## monoclinic HfO2 [P21/c], Au on Hf's site
DD-RSH-CAM results
d<sub>min</sub>(Au–O), q = -3: 1.98 Å
displacement of Au from the lattice site in charge state -3: 1.19 Å

## alpha-quartz SiO<sub>2</sub> [#154], Au<sub>Si</sub>
DD-RSH-CAM results
remark: this charge state isn't settled
d<sub>min</sub>(Au–O), q = -5: 2.16 Å
displacement of Au from the lattice site in charge state -5: 0.81 Å

## α-Al<sub>2</sub>O<sub>3</sub>, Au<sub>Al</sub>
hybrid DFT (HSE06) results
remark: this charge state isn't settled
d<sub>min</sub>(Au–O), q = +2: 1.96 Å
displacement of Au from the lattice site in charge state +2: 0.09 Å
d<sub>min</sub>(Au–O), q = +1: 1.97 Å
displacement of Au from the lattice site in charge state +1: 0.03 Å
d<sub>min</sub>(Au–O), q = 0: 2.05 Å
displacement of Au from the lattice site in charge state 0: 0.06 Å

## rhombohedral perovskite LaAlO<sub>3</sub>, Au<sub>Al</sub>
DFT (r2SCAN) results
remark: this charge state isn't settled
d<sub>min</sub>(Au–O), q = +2: 1.97 Å
displacement of Au from the lattice site in charge state +2: 0.00 Å
d<sub>min</sub>(Au–O), q = +1: 1.98 Å
displacement of Au from the lattice site in charge state +1: 0.00 Å
d<sub>min</sub>(Au–O), q = 0: 2.09 Å
displacement of Au from the lattice site in charge state 0: 0.00 Å

## ZnInGaO<sub>4</sub> [#160], Au<sub>Zn</sub>
DFT (r2SCAN) results
d<sub>min</sub>(Au–O), q = +2: 2.00 Å
displacement of Au from the lattice site in charge state +2: 0.30 Å
d<sub>min</sub>(Au–O), q = +1: 2.02 Å
displacement of Au from the lattice site in charge state +1: 0.42 Å
d<sub>min</sub>(Au–O), q = 0: 2.07 Å
displacement of Au from the lattice site in charge state 0: 0.08 Å

## monoclinic Ga<sub>2</sub>O<sub>3</sub>, Au<sub>Ga</sub>, 4i Wyckoff site, 6 O neighbours, mean distance 2.00 Å
DFT (r2SCAN) results
d<sub>min</sub>(Au–O), q = +2: 1.99 Å
displacement of Au from the lattice site in charge state +2: 0.08 Å
d<sub>min</sub>(Au–O), q = +1: 2.00 Å
displacement of Au from the lattice site in charge state +1: 0.06 Å
d<sub>min</sub>(Au–O), q = -1: 2.09 Å
displacement of Au from the lattice site in charge state -1: 0.05 Å

## alpha-NbO2 [I41/a], interstitial Au
DD-RSH-CAM results
remark: this charge state isn't settled
d<sub>min</sub>(Au–O), q = +3: 2.02 Å
d<sub>min</sub>(Au–O), q = +2: 2.00 Å
d<sub>min</sub>(Au–O), q = +1: 2.01 Å

## Zn<sub>2</sub>SnO<sub>4</sub> [#91], Au<sub>Sn</sub>
DFT (r2SCAN) results
remark: this charge state isn't settled
d<sub>min</sub>(Au–O), q = +1: 2.01 Å
displacement of Au from the lattice site in charge state +1: 0.06 Å
d<sub>min</sub>(Au–O), q = 0: 2.02 Å
displacement of Au from the lattice site in charge state 0: 0.04 Å
d<sub>min</sub>(Au–O), q = -1: 2.02 Å
displacement of Au from the lattice site in charge state -1: 0.01 Å

## ordered Hf<sub>0.5</sub>Zr<sub>0.5</sub>O<sub>2</sub> [#65], Au<sub>Zr</sub>
DD-RSH-CAM results
d<sub>min</sub>(Au–O), q = +1: 1.99 Å
displacement of Au from the lattice site in charge state +1: 0.00 Å
d<sub>min</sub>(Au–O), q = -1: 2.01 Å
displacement of Au from the lattice site in charge state -1: 0.00 Å
d<sub>min</sub>(Au–O), q = -2: 2.17 Å
displacement of Au from the lattice site in charge state -2: 0.00 Å